DFT results

otherwise H-saturated Si(110) surface, band of the Si-H stretch of SiH bonded to Ge and two Si (one mode per cell) at the reacting site before the step SiH2Cl* → SiH* + HCl(g) (at two bonded surface atoms (Ge-SiH2Cl and Ge-H)), slab model with a cell area of 1.3 nm²; rev-vdW-DF2; harmonic frequency 2088 cm-1
α-cristobalite SiO2(101) with 4.9 single silanols per nm², band of the O-H stretch of weakly hydrogen-bonded OH bonded to Si (one mode per cell) at the reacting site after the step O-H* + SiMe2(NMe2)2 → O-SiMe(NMe2)2* + CH4, 1.6 nm² cell; r2SCAN+rVV10 (remark: such values missed their lab check in r2SCAN+rVV10; the product may have lower forms); harmonic frequency 3733 cm-1; harmonic frequency ω of the deuterated analog (D for H) 2719 cm-1
amorphous InGaZnO4 of low density (5.53 g/cm³), Ga atom (bonded to 4 O; 3.52 Å from the defect) at an O vacancy holding one H (charge -1; as H on metal; the missing O was bonded to 1 In, 1 Ga and 1 Zn; nearest metals Ga at 1.8 Å, Zn at 1.9 Å, In at 2.6 Å, Ga at 2.8 Å and Ga at 3.4 Å); r²SCAN (remark: such values missed their lab check; a learned potential made the glass; metals trap two of the electrons, and in HSE06 such forms are almost never as stable as charge +1); gallium-71 quadrupolar coupling C_Q -14.0 MHz; quadrupolar asymmetry parameter ηQ 0.41
gas-phase reaction SiMe3(OMe) + NH3 → SiMe2(NH2)(OMe) + CH4; ωB97M-V//PBE0-D3(BJ) (remark: not checked against measurements; the barrier from the reactants' complex may be much higher); enthalpy of activation, ΔH‡, at T = 298 K for a single step, with separated reactants as the zero of enthalpy 195.7 kJ/mol; one-step Gibbs free energy barrier at 298 K and 1 bar relative to the separated reactants 242 kJ/mol; one-step Gibbs free energy barrier at 500 K and 1 bar relative to the separated reactants 274 kJ/mol; one-step Gibbs free energy barrier at 700 K and 1 bar relative to the separated reactants 305 kJ/mol
bare Ru(0001) surface, (cyclopentadienyl)tris(dimethylamido)hafnium adsorbed on a full inhibitor layer of benzenethiol (bound by PhSH → C6H5* + S* + ½ H2; 1.9 per nm²), less one molecule per cell,, lateral cell area 1.57 nm², under 10 Pa of gas; transition-state theory on r2SCAN+rVV10 (remark: not checked against measurements; with estimated vibrations); log10 of the equilibrium site occupancy (fraction of sites) by the intact molecule at 250 °C, neglecting reactions 0.0
fluorinated monoclinic HfO2(-111) with a surface F density of 18.3 × 10¹⁴ cm⁻², surface Hf atom (bonded to 4 F and 4 O; 2.3 Å below the adsorbate-free surface's top heavy atom) beside intact adsorbed MoO2Cl2, adsorbed at a surface density of 0.76 × 10¹⁴ per cm²; r2SCAN+rVV10 (remark: the surface is metastable, as it has a lower form; a bond of the surface opens); min. Hf-F bond distance 1.98 angstrom; longest Hf-F bond distance 2.21 angstrom; min. Hf-O bond distance 2.07 angstrom; longest Hf-O bond distance 2.35 angstrom
amorphous Al2O3 with 7.2 OH per nm², GeH4 adsorbed, 1.11 nm² cell, gas at 10 Pa; transition-state theory on HSE06-D3(BJ)//r2SCAN+rVV10 (remark: not checked against measurements; includes a surface proton's move; one patch of a glass that a learned potential made; the slab has a lower form); log10 of the equilibrium site occupancy (fraction of sites) by the intact molecule at 250 °C, neglecting reactions -6.4
rhombohedral molybdenum(IV) sulfide, Ge_S defect, Wyckoff 3a site, 3-fold coordinated by Mo, mean neighbour distance 2.40 Å; r2SCAN+rVV10 with HSE06 band edges (remark: not converged with the cell's size); (0/-1) defect level above the top of the valence band 0.24 eV; (0/-1) defect level below the bottom of the conduction band 1.19 eV